{"compound": "chalcopyrite GaAlP2", "method": "r2SCAN", "energy of formation [eV per atom]": -0.63}
{"compound": "tetragonal CsNbO3", "space_group": "P-421c", "method": "r2SCAN", "net moment [μB per atom]": 0.00}
{"compound": "cubic CaY3BiSe3", "space_group": "Pm-3m", "method": "r2SCAN+rVV10", "energy of formation [eV per atom]": -1.84}
{"compound": "CaGeTe2", "space_group": "Pm", "method": "r2SCAN+rVV10", "shear modulus [GPa]": 19, "Young's modulus [GPa]": 49}
{"compound": "orthorhombic Pd8Ge", "space_group": "Cmmm", "system": "compare: mixture", "method": "LDA against the same mixture relaxed again", "energy in LDA above the mixture of its competing phases [meV per atom]": 40}
{"compound": "triclinic LiMoOBrF4", "space_group": "P1", "method": "rev-vdW-DF2", "density [g/cm³]": 3.74, "energy above competing phases [meV/atom]": 22}
{"compound": "monoclinic Sn2GeRuS4", "space_group": "Cc", "method": "r2SCAN", "density [g/cm³]": 5.10, "energy above competing phases [meV/atom]": 145, "cohesive energy [eV/atom]": 3.93}
{"compound": "orthorhombic Be5ZnAs2Se3", "space_group": "C2221", "method": "r2SCAN+rVV10", "volume [Å³ per atom]": 16.8}